{"formula": "decomposition of surface-bound IrCl₃ to surface-bound IrCl₂ and Cl on Ir(111) with 21.3 coadsorbed B atoms per nm²", "case": "in-plane cell area 1.03 nm²", "xc": "optB88-vdW//rev-vdW-DF2", "remark": "the same calculation in rev-vdW-DF2 missed its lab check on clean surfaces' barriers; the barrier may be too high, as the path starts above the reactants' lowest state; the saddle has no imaginary mode on a rigid slab; the surface itself rearranges; the search may have missed a lower arrangement of the layer; the clean surface's value is doubtful", "energy of the transition state less that on the clean surface, both relative to the gas [eV]": -0.91}
{"formula": "MgZnO2 (Pmc21) with Mo on 3.12% of the Mg sites (6.6×10²⁰ cm⁻³)", "case": "ordered alloy, periodic array of neutral dopants, at the undoped r2SCAN lattice, site symmetry 1", "xc": "r2SCAN meta-GGA", "remark": "not checked against measurements; another form is close in energy, and other methods may prefer it", "mean nearest-neighbor distance of Mo [Å]": 2.051, "shortest nearest-neighbor distance of Mo [Å]": 1.993, "longest nearest-neighbor distance of Mo [Å]": 2.093, "displacement of Mo from the lattice site [Å]": 0.39, "magnetic moment per dopant [μB]": 3, "mean nearest-neighbor distance of the replaced atom in the undoped host [Å]": 1.964}
{"formula": "rupture of the silicon–carbon bond of the low-k organosilicate model compound Si(OH)₃-CH₃ by the HF₂⁻ anion in an aqueous medium", "case": "6 extra explicit H2O, [etchant] = 1 M, associative pathway", "xc": "ωB97M-V/C-PCM//B3LYP-D4", "remark": "this method missed its lab check", "Gibbs energy of the reactant complex relative to the separated reactants (25 °C) [kJ/mol]": 11.4, "Gibbs energy of the first transition state relative to the separated reactants (Si-F forms, 25 °C) [kJ/mol]": 76.0, "Gibbs energy of the intermediate relative to the separated reactants (adduct, 25 °C) [kJ/mol]": 46.7, "Gibbs energy of the second transition state relative to the separated reactants (Si-C breaks and H transfer, 25 °C) [kJ/mol]": 153.2, "Gibbs energy of the product complex relative to the separated reactants (25 °C) [kJ/mol]": -93.0}
{"formula": "splitting of surface-bound WOCl₄ into adsorbed WCl₄ and one oxygen adatom on the silicon-terminated (112) face of tetragonal WSi₂ precovered with 5.6 iodine atoms per square nanometer", "case": "in-plane cell area 1.24 nm²", "xc": "rev-vdW-DF2", "remark": "the layer has a lower arrangement that the search missed; the barrier may be too high, as the path starts above the reactants' lowest state; the surface itself rearranges; the layer rearranges into a higher form than its reference, and a lower one may exist; may include a further rebuilding of the surface", "W-O distance in the transition state (breaking bond) [Å]": 3.05, "magnitude of the transition state's imaginary frequency (rigid slab) [cm-1]": 20, "net Bader charge on the adsorbate in the transition state [e]": -1.52, "zero-point correction to the forward barrier [eV]": 0.00}
{"formula": "aqueous Sn(OH)F₂-OSn(OH)₃ + F⁻ reaction (Sn–O cleavage, SnO₂ cluster model)", "case": "plus 3 explicit H2O, etchant conc. 1 M, route beginning with attachment of the incoming group to the metal", "xc": "LC-ωPBE-D3(BJ)/SMD//B3LYP-D4", "remark": "this method missed its lab check; includes the metal's uptake of water; the metal may hold too few waters; forms with a further bridge, which can be much lower, were left out", "Gibbs energy of the reactant complex relative to the separated reactants (25 °C) [kJ/mol]": -124.8, "Gibbs energy of the intermediate relative to the separated reactants (with the bond whole and a new group other than water on the metal, 25 °C) [kJ/mol]": -169.7, "Gibbs energy of the second transition state relative to the separated reactants (Sn-O breaks, 25 °C) [kJ/mol]": -98.6, "Gibbs energy of the product complex relative to the separated reactants (25 °C) [kJ/mol]": -127.3}
{"formula": "monoclinic HfO₂", "sg": "P2₁/c", "case": "S_O-Zr_Hf complex, charge +1, spin 1/2, on the O site with 3 Hf at a mean 2.08 Å, about C1 symmetry, nucleus: Zr with 6 O at 2.04 to 2.23 Å and 1 S at 2.89 Å, part of the defect, 2.89 Å from the atom with the most spin", "xc": "PBEsol on HSE06 geometries", "remark": "this charge is never the stable one; the isotropic part lacks core polarization", "axial ⁹¹Zr hyperfine coupling b (A∥ = a + 2b) [MHz]": -2.96}
{"formula": "Ge(111) with one H bonded to every outermost Ge atom", "case": "etch step (*Ge)3Ge(NH2) + HF(g) → (*Ge)2GeF(NH2) + *GeH (HF breaking the Ge-Ge back bond), surface area of 1.25 nm² per cell", "xc": "ωB97M-V//r2SCAN+rVV10", "remark": "r2SCAN+rVV10 missed its lab check on barriers; a higher saddle may lie on the way; a lower path may exist", "activation barrier (from the adsorbed state) [eV]": 2.48, "transition-state energy (relative to the separated reactants) [eV]": 1.88, "reverse barrier [eV]": 1.49}
{"formula": "the gas-phase dissociative ionization e⁻ + AlCl2(NMe2) → AlCl2 + NMe2⁺ (rearranged) + 2 e⁻", "xc": "ωB97M-V//ωB97X-D3(BJ)", "remark": "not checked against measurements", "thermochemical threshold energy at 0 K [eV]": 9.80}
{"formula": "3C-SiC", "sg": "F-43m", "case": "Au on Si's site, 3C polytype, charge -2, spin 1/2, about Cs symmetry, nucleus: Si with 4 C at 1.81 to 1.90 Å, 4.99 Å from the atom with the most spin", "xc": "PBEsol on HSE06 geometries", "remark": "the isotropic part lacks core polarization", "isotropic ²⁹Si hyperfine coupling a [MHz]": -5.99, "axial ²⁹Si hyperfine coupling b (A∥ = a + 2b) [MHz]": -0.58}
{"formula": "orthorhombic Ni₂Si", "sg": "Pnma", "case": "Ar interstitial migration, Ar on the Si site with that atom kicked out in the ground state, along the fastest diffusion direction, [010]", "xc": "PBEsol + harmonic transition-state theory on rescaled r2SCAN geometries and vibrations", "remark": "not checked against measurements; the whole cell distorts with the interstitial, so it may depend much on the cell's size; the small cell strains the interstitial, raising its energy; the small cell strains the saddle, raising its energy; one hop wasn't confirmed by a DFT saddle, so a barrier may be higher; a lower path may have been missed; most of the impurity would be trapped at vacancies, so a measured diffusivity would be lower; reaching this path from the most stable site may cost more", "log10 of the diffusivity in m²/s (100 °C)": -16.5, "log10 of the diffusivity in m²/s (400 °C)": -12.3, "log10 of the diffusivity in m²/s (800 °C)": -10.4, "activation energy of diffusion (Arrhenius slope at 400 °C) [eV]": 0.68, "log10 of the diffusion prefactor D0 in m²/s (400 °C)": -7.2}
{"formula": "gallium zinc oxide (amorphous, 2 Ga per 1 Zn)", "case": "O atom (bonded to 3 Ga; 3.51 Å from the defect) at interstitial H (charge +1; as a hydroxyl; nearest metals Ga at 2.3 Å, Ga at 2.4 Å, Ga at 2.6 Å, Zn at 2.6 Å and Zn at 3.0 Å)", "xc": "r2SCAN meta-GGA", "remark": "such values missed their lab check; a learned potential made the glass", "quadrupole coupling C_Q of ¹⁷O [MHz]": 4.48, "field-gradient asymmetry η": 0.59}
{"formula": "HfCp(NH)Cl3 adsorbed on Hf/N-terminated HfN(100)", "xc": "optB88-vdW//rev-vdW-DF2", "remark": "the same calculation in rev-vdW-DF2 missed its lab check", "formation energy (against Hf(s), CH4(g), HCl(g), NH3(g) and H2(g)) [eV]": -5.23}